Calculated properties

| Compound | Case | Functional | Wiberg index of the scissile Al–F bond to the leaving group | Intrinsic atomic orbital partial charge on the central aluminum atom [e] | Leaving-fluorine IAO charge [e] | Wiberg bond index of the forming Al–F bond |
|---|---|---|---|---|---|---|
| first transition state in the aqueous cleavage of the Al-F bond of [AlF(H2O)4-F]⁺ by F⁻ | 3 further explicit waters, etchant at 1 mol/L, a path on which the metal first binds the new group; at this point: Al-F forms | ωB97M-V/SMD//B3LYP-D4 | 0.52 | 1.56 | -0.68 | 0.11 |